| formula | space group | case | functional | remark | result |
|---|---|---|---|---|---|
| NiRh₃Zn₄ | P4/mmm, no. 123 | - | HISS | - | K_0 184 GPa |
| SrNiSn2Ge | I4mm | neutral Ni-on-Ge antisite, 25-atom cell, from the pure elements | r2SCAN+rVV10 | doubtful: it includes the strain energy of another functional's geometry | formation energy E_f 1.10 eV |
| Co2Pd | I4/mmm | Cu substituting for Pd, 20% Cu | PBEsol | - | density of states within about 0.4 eV of the Fermi energy 0.993 states/eV per atom; electron spin polarization in an energy window around E_F -59.62 %; net spin magnetization integrated over the cell 17.9 μB; maximum spin magnetic moment on a single atom 1.690 μB |
| LiNbO3-type O₃SnZn | - | Zn-site Re (Re_{Zn}), on 1 of 8 sublattice sites | r2SCAN+rVV10 | - | net spin magnetization integrated over the cell 3 μB |
| AgAl₂MgSr(010) surface | Imm2, no. 44 | 4.5 Å thick | HSE12s | - | WF 2.99 eV |
| InGaAl2N4 | P-42c | neutral Ga vacancy, 32-atom cell | r2SCAN+rVV10 | - | net spin magnetization integrated over the cell 1 μB; maximum spin magnetic moment on a single atom 0.206 μB |
| AgBi₂Pd₉ | P4/mmm, no. 123 | neutral O interstitial (Oᵢ), 24-site supercell, all Δμ = 0 relative to the elemental phases | SevenNet-l3i5 (machine-learned potential) | - | formation energy E_f 0.47 eV |
| BaPPd(112̄0) surface | P6̄m2, no. 187 | 10.4 Å thick | LDA | - | WF 3.38 eV |
| Ir₄Ru₅ | I4/mmm, no. 139 | - | PET-MAD-S 1.6 (machine-learned potential) | - | K_0 265 GPa |
| Al₅MoTi₂ | P4/mmm, no. 123 | neutral Ti-on-Al antisite defect (Ti_{Al}) (next to 8 Al and 4 Mo), supercell size: 32 atoms | TM | - | density of states within about 0.4 eV of the Fermi energy 0.689 states/eV per atom |
| Rb2InBiI6 | R3 | - | PBEsol | - | m_h* (harmonic average over directions) 0.110 m_0; Hill-averaged shear modulus G_H 4.32 GPa; Young's modulus E in the Hill approximation 11.68 GPa; elastic modulus C11 20.80 GPa; elastic modulus C12 12.34 GPa; elastic modulus C13 11.22 GPa |
| calcium titanate-type Al₂MgO₄ | - | O-site H (H_{O}) (next to 4 Al), on 1 of 40 sublattice sites | r2SCAN | - | net spin magnetization integrated over the cell 1 μB; maximum spin magnetic moment on a single atom 0.096 μB |
| Fe₅Ni | - | (010) film, roughly 15 Å in thickness, a {110} face of the cubic parent, outermost iron substituted with ruthenium | HSE06 | doubtful: the result may owe much to the strain of another method's geometry | magnetic moment per atom 2.14 Bohr magnetons per atom |
| Na₂O₁₀Te₂U | C2/m, no. 12 | - | HSEsol | - | theoretical max. energy gap near E_F 3.760 eV; theoretical occupied-unoccupied gap 3.760 eV |
| NiSi₂Sr | - | (11-20) film, with a thickness of about 10 Å, orientation given in the ordered crystal's own axes | vdW-DF2 | doubtful | density of states within about 0.2 eV of the Fermi energy 0.485 states/eV per atom |
| I₅LiNa₄ | Immm, no. 71 | neutral vacant I site (Va_{I}) (site 3 of 3), supercell size: 50 atoms | r2SCAN+D3(BJ)-ATM | - | net spin magnetization integrated over the cell 1 μB; maximum spin magnetic moment on a single atom 0.033 μB |
| HgS₂TeZn₂ | P3m1, no. 156 | Te-site Se (Se_{Te}) (next to 4 Zn), on 1 of 8 sublattice sites | r2SCAN+rVV10 | - | substitutional energy -0.79 eV |
| PdTe | - | (11-20) film, around 10 angstroms thick, outermost palladium swapped out for platinum | PBEsol | - | average nearest-neighbor distance 2.685 Å; vertical height h between the lowest and highest atoms 8.406 Å; first-neighbor distance from a substitutional site to the film's host atoms 2.643 Å |
| Ca₂MgN₄W | Pmn2₁, no. 31 | - | PET-MAD-S 1.6 (machine-learned potential) | without LO-TO splitting | highest Γ-point phonon frequency 887 cm⁻¹ |
| AlCu₂InO₄ | C2/m, no. 12 | neutral vacant Cu site (Va_{Cu}) (site 1 of 3), supercell size: 32 atoms | PBEsol | - | net spin magnetization integrated over the cell 1 μB; maximum spin magnetic moment on a single atom 0.137 μB |
| Al₂MgTe₄ | Ama2, no. 40 | - | PBEsol | - | formation energy per atom -0.49 eV per atom |
| Co₃Fe₄Ni₂Pt | Amm2, no. 38 | neutral vacant Pt site (Va_{Pt}), supercell size: 50 atoms | PBEsol | - | avg. 1NN radial relaxation around the defect (+ outward, − inward) -0.085 Å; greatest distance moved by any host atom 0.144 Å |
| Au₂MgO₄ | C2/c, no. 15 | neutral Au-on-Mg antisite defect (Au_{Mg}), supercell size: 28 atoms | PBEsol | doubtful: it relaxed to a cell whose proportions differ from the given one's by over 8% | net spin magnetization integrated over the cell 0.999 μB; maximum spin magnetic moment on a single atom 0.395 μB |
| Y2AuIn8 | P4/mmm | neutral C interstitial, 33-atom cell | HSE06 | - | density of states within about 0.4 eV of the Fermi energy 0.350 states/eV per atom |